Calculated properties

Calculations on hexagonal Ti₁₆LiC₈As₇ [P6̄m2, no. 187] with DFT (r2SCAN) yield a density of 5.44 g/cm³, an energy above competing phases of 90 meV/atom, a cohesive energy of 5.86 eV/atom and a states at Fermi level of 0.52 per eV per atom.

Calculations on orthorhombic Ge₄S₉ [Pca2₁, no. 29] with r2SCAN+rVV10 yield a bulk modulus of 13 GPa.

With DFT (r2SCAN), we obtain for rhombohedral Al₃ZnPd₄ [R3̄m, no. 166] an energy of formation of -0.8 eV/atom.

Calculations on the (100) surface plane of monoclinic AlCu₂Se₃ [Cc, no. 9] with DFT (r2SCAN) yield a surface energy of 0.5 J/m2.